DFT results

With r2SCAN, we obtain for CaMgGe2O6 (space group C2/c) a net magnetization of 0.00 μ_B/atom.
With r2SCAN, we obtain for Mn<sub>2</sub>GeAs (space group P-6m2) a net magnetization of 1.66 μ_B/atom.
With r2SCAN, we obtain for Cu<sub>2</sub>SiO<sub>3</sub> (space group Cmc2<sub>1</sub>) a net magnetization of 0.00 μ_B/atom.
With r2SCAN+rVV10, we obtain for FePb<sub>2</sub>Sb (space group C2/m) (remark: the magnetic order is undecided) a net magnetization of 0.66 μ_B/atom.